Simulation summary

| compound | space group | method | remark | result |
|---|---|---|---|---|
| Cs4Li4Te3S | I4mm | r²SCAN+D3(BJ) | - | directional harmonic mean hole mass ⟨1/mh*⟩⁻¹ 0.904 m₀ |
| BiScO2S | P4mm | r2SCAN | - | directional harmonic mean hole mass ⟨1/mh*⟩⁻¹ 0.653 m₀ |
| ordered WSe0.5S0.5Te | #6 | optPBE-vdW | - | directional harmonic mean hole mass ⟨1/mh*⟩⁻¹ 1.000 m₀; ΔE_mix vs. R3m WSTe and R3m WSeTe -2.648 meV atom⁻¹ |
| NaLi2As | #160 | HSE06 | doubtful | directional harmonic mean hole mass ⟨1/mh*⟩⁻¹ 0.363 m₀ |
| RbBaAs | P4/nmm | r2SCAN | doubtful: two programs disagree under PBEsol | directional harmonic mean hole mass ⟨1/mh*⟩⁻¹ 1.546 m₀ |
| ordered BiSBr0.5I0.25Cl0.25 | #42 | LDA | - | directional harmonic mean hole mass ⟨1/mh*⟩⁻¹ 0.511 m₀ |
| Sr4Ga6O12Te | I-43m | MGGAC | doubtful | directional harmonic mean hole mass ⟨1/mh*⟩⁻¹ 7.033 m₀ |
| potassium metagallate | #194 | r²SCAN+D3(BJ)-ATM | doubtful | directional harmonic mean hole mass ⟨1/mh*⟩⁻¹ 1.540 m₀ |
| SnHfSiGeO7 | #1 | r2SCAN | doubtful | directional harmonic mean hole mass ⟨1/mh*⟩⁻¹ 2.045 m₀ |
| Ba3Be3AsP2H3 | #146 | LDA | - | directional harmonic mean hole mass ⟨1/mh*⟩⁻¹ 1.265 m₀; ΔE_mix vs. P3m1 BaBePH and P3m1 BaBeAsH -0.061 meV atom⁻¹ |
| SrAl2SnO6 | #146 | r2SCAN | doubtful | directional harmonic mean hole mass ⟨1/mh*⟩⁻¹ 3.931 m₀ |
| Ga6P3Sb2As | #8 | HSEsol | - | directional harmonic mean hole mass ⟨1/mh*⟩⁻¹ 0.198 m₀; ΔE_mix vs. Cm Ga2PAs and Cm Ga2PSb 3.061 meV atom⁻¹ |